DFT results

According to PBEsol ΔSCF on r2SCAN+rVV10 geometries, a Xe atom (bonded to Pt of the surface) of reacted XeF2 (split into Xe (on Pt) and 2 × F (on Pt)) on bare (111)-oriented platinum surface (adsorbate coverage of 0.94 per nm²) (remark: not checked against measurements; other products may be lower) has a Xe 3d5/2 BE shift from Xe with 2 bonded F neighbors in XeF2 vapor (WF of the adsorbate-free surface added) of -4.96 eV.